First-principles data

Within r2SCAN ΔSCF on r2SCAN+rVV10 geometries, a surface Hf atom (bonded to 6 O, and to Cl of the adsorbate; 1.6 Å below the adsorbate-free surface's top heavy atom; one of 3 alike) beside reacted Si2Cl6 (split into Cl5Si2 (on Hf and O) and Cl (on Hf)) on hydroxylated monoclinic HfO2(-111) surface (2.3 terminal OH/nm², 2.3 bridging OH/nm²) (adsorption density 0.76 nm⁻²) (remark: its lab check passed, but had no case like this; other products may be lower; less sure for a transition metal in a compound) is found to have a ΔBE(Hf 4f7/2) vs. the substrate peak of 0.19 eV, an initial-state component of the Hf 4f7/2 binding energy shift with respect to the substrate line of 0.14 eV and a final-state component of the Hf 4f7/2 CLS (referenced to the substrate line) of 0.05 eV.

Within r2SCAN ΔSCF on r2SCAN+rVV10 geometries, a Hf atom (in Cl3GeH2HfO3; bonded to O and 3 Cl, and to O of the surface) of the adsorbed product of the step Ge-O-H* + HfCl4 → Ge-O-HfCl3* + HCl (earlier: GeCl4 binds at O-H and loses Cl as HCl, then H2O replaces the grafted group's Cl with OH, releasing HCl (three times)) on α-cristobalite SiO2(101) slab with single (Q3) silanols at a coverage of 4.9 nm⁻² (adsorption density 0.61 nm⁻²) (remark: not checked against measurements; the product may have lower forms; less sure for a transition metal in a compound) is found to have a XPS chemical shift of Hf 4f7/2 vs. Hf bonded to 4 Cl in HfCl4(g) of -1.16 eV, an initial-state contribution to the hafnium 4f7/2 chemical shift from hafnium with 4 bonded chlorine neighbours in HfCl4 vapour of -0.54 eV and a final-state contribution to the Hf 4f7/2 core-level shift relative to Hf bonded to 4 Cl in gas-phase HfCl4 of -0.62 eV.